DFT results

Zr3Co2PdAl3 intermetallic (No. 189) | r²SCAN+rVV10 | D(E) averaged from about 0.2 eV below to about 0.2 eV above E_F 0.505 states/eV per atom
MnPt4Pd3 (C2/m), Cu substituting for Pd (next to 4 Mn and 8 Pt), 1 in 12 | DFT (r2SCAN) | D(E) averaged from about 0.4 eV below to about 0.4 eV above E_F 1.063 states/eV per atom | spin polarization near E_F 4.49 % | net spin magnetization integrated over the cell 21.78 μ_B | highest spin moment of any atom 4.130 μ_B
Pb4Sn2Se3Te3 (No. 1), neutral vacancy on the selenium sublattice (VSe) (site 1 of 3), relative to the pure elements, supercell of 24 atoms | DFT (r2SCAN) (remark: doubtful: it includes the strain energy of another functional's geometry) | defect formation enthalpy ΔH_f 2.45 eV
Mg7In (C2/m), neutral In-on-Mg antisite (next to 12 Mg), 32-atom cell, In-rich | PET-OMat-S (machine-learned potential) | defect formation enthalpy ΔH_f -0.34 eV
(100) Ga5PAs2Sb2 surface (No. 119), 4.1 Å thick | hybrid DFT (HSE06) | ionization potential 5.20 eV
SrMgAl4 intermetallic (No. 191) | DFT (PBEsol) | cell volume per atom 21.9 A^3/atom
hafnium cobalt silicide (Hf3CoSi3) (No. 12) | LAK (remark: doubtful: it includes the strain energy of another functional's geometry) | formation energy -0.74 eV per atom
Sc4GeAsTe2 (P2/m), neutral Ge-on-Sc antisite (next to 1 As, 2 Ge and 3 Te), 32-atom cell, from the pure elements | DFT (r2SCAN) | defect formation enthalpy ΔH_f 2.94 eV
sodium lithium scandium chloride (Na2LiScCl6) (No. 146), neutral vacancy on the chlorine sublattice (VCl) (site 2 of 2), supercell size: 40 atoms | r²SCAN+D3(BJ)-ATM | net spin magnetization integrated over the cell 1 μ_B | highest spin moment of any atom 0.423 μ_B
niobium germanide (Nb5Ge) (No. 65), (010) surface, 20.3 Å thick | vdW-DF3-opt1 | D(E) averaged from about 0.2 eV below to about 0.2 eV above E_F 1.028 states/eV per atom
In2SnMoO8 (Cmmm), (100) surface, 10.0 Å film | DFT (r2SCAN) | average nearest-neighbor distance ⟨d_NN⟩ 1.951 Å | slab thickness between the outermost nuclei 9.555 Å | closest atom–atom distance 1.781 Å
zinc-blende HgTe | DFT (r2SCAN) | lattice parameter a 6.580 Å [expt.: a = 6.42 Å (zincblende, 300 K)]
YPdZn (P-62m), (10-10) surface, 18.7 Å film | vdW-DF3-opt2 (remark: doubtful: it includes the strain energy of another functional's geometry) | γ_surf 1.51 J/m2
rubidium barium tin selenide (Rb2BaSn2Se4) (No. 12), substitutional phosphorus impurity at the selenium site (PSe) (6-fold site), 1 out of 12 | MS1 (remark: doubtful: it includes the strain energy of another functional's geometry) | substitution energy 1.86 eV
(100) TiGeO4 surface (No. 119), 5.6 Å thick | rigid-ion Morse (force field) | γ_surf 1.57 J/m2
Ti5GeSi2 (No. 40), neutral titanium on the germanium site (TiGe), supercell size: 32 atoms | r²SCAN+rVV10 | D(E) averaged from about 0.4 eV below to about 0.4 eV above E_F 0.718 states/eV per atom